First-principles data

With r²SCAN, we obtain for Ag5Zn2Fe3O10 (C2/m) (remark: the magnetic order is undecided) a highest magnetic moment on any atom of 3.83 μ_B, a Js of 0.13 T, an abs(P(EF)) of 6 % and a lowest energy among non-FM spin configurations, referenced to FM of -40 meV per magnetic atom.
With r²SCAN, we obtain for CoNi2Se3 (P63/mcm, no. 193) a highest magnetic moment on any atom of 2.10 μ_B, a Js of 0.08 T and an abs(P(EF)) of 9 %.
Calculations on Cs4FeI2Te2 (Immm, no. 71) with r²SCAN+rVV10 yield a highest magnetic moment on any atom of 3.15 μ_B, a Js of 0.00 T and a lowest energy among non-FM spin configurations, referenced to FM of -290 meV per magnetic atom.
Calculations on Ba3CoFe2O9 (P63mc) with r²SCAN yield a highest magnetic moment on any atom of 3.60 μ_B, a Js of 0.00 T and a lowest energy among non-FM spin configurations, referenced to FM of -7 meV per magnetic atom.
Calculations on CoF6LiSc (P312, no. 149) with r²SCAN+U (remark: the magnetic order is undecided) yield a highest magnetic moment on any atom of 2.65 μ_B, a Js of 0.35 T and a lowest energy among non-FM spin configurations, referenced to FM of 0.0 meV per magnetic atom.
Calculations on K2Mo4O11 (R-3c, no. 167) with r²SCAN yield a highest magnetic moment on any atom of 0.57 μ_B, a Js of 0.00 T, an abs(P(EF)) of 0.0 % and a lowest energy among non-FM spin configurations, referenced to FM of -5 meV per magnetic atom.
Calculations on BiCoO3 (Pbcm, no. 57) with r²SCAN+U yield a highest magnetic moment on any atom of 2.73 μ_B, a Js of 0.00 T and a lowest energy among non-FM spin configurations, referenced to FM of -153.8 meV per magnetic atom. As measured, BiCoO3 (tetragonal perovskite, P4mm) has an ordered moment of 3.24 μB (for Co, 5 K, neutron powder diffraction).
Calculations on Co2LiO6Te (R3, no. 146) with r²SCAN+U (remark: the magnetic order is undecided) yield a highest magnetic moment on any atom of 2.59 μ_B, a Js of 0.35 T and a lowest energy among non-FM spin configurations, referenced to FM of 0.0 meV per magnetic atom.
Calculations on O4V3 (I41md, no. 109) with r²SCAN+U yield a highest magnetic moment on any atom of 1.81 μ_B, a Js of 0.00 T and a lowest energy among non-FM spin configurations, referenced to FM of -68.4 meV per magnetic atom.
Calculations on EuGaO2Cl (C2/m) with r²SCAN (remark: the magnetic order is undecided) yield a highest magnetic moment on any atom of 6.69 μ_B, a Js of 0.94 T and a lowest energy among non-FM spin configurations, referenced to FM of 1 meV per magnetic atom.
Calculations on V(OH)F (Pmn21) with r²SCAN yield a highest magnetic moment on any atom of 2.24 μ_B, a Js of 0.00 T and a lowest energy among non-FM spin configurations, referenced to FM of -33.3 meV per magnetic atom.
With r²SCAN, we obtain for U3Os3Pt2Si (R3m) (remark: the magnetic order is undecided) a highest magnetic moment on any atom of 2.26 μ_B, a Js of 0.00 T, an abs(P(EF)) of 0.0 % and a lowest energy among non-FM spin configurations, referenced to FM of -3 meV per magnetic atom.
With r²SCAN+rVV10, we obtain for SrNi2O4Br (P21/m) (remark: the magnetic order is undecided) a highest magnetic moment on any atom of 0.81 μ_B, a Js of 0.09 T and a lowest energy among non-FM spin configurations, referenced to FM of 0.0 meV per magnetic atom.
Calculations on BFeTa (P-62m, no. 189) with r²SCAN yield a highest magnetic moment on any atom of 1.56 μ_B, a Js of 0.00 T, an abs(P(EF)) of 0.0 % and a lowest energy among non-FM spin configurations, referenced to FM of -108 meV per magnetic atom.
With r²SCAN, we obtain for Cr3MoS6 (R-3, no. 148) a highest magnetic moment on any atom of 2.75 μ_B, a Js of 0.00 T and a lowest energy among non-FM spin configurations, referenced to FM of -33 meV per magnetic atom.
Calculations on AlLaLi (Imma, no. 74) with r²SCAN yield a highest magnetic moment on any atom of 0.07 μ_B, a Js of 0.04 T, an abs(P(EF)) of 12 % and a lowest energy among non-FM spin configurations, referenced to FM of 8 meV per magnetic atom.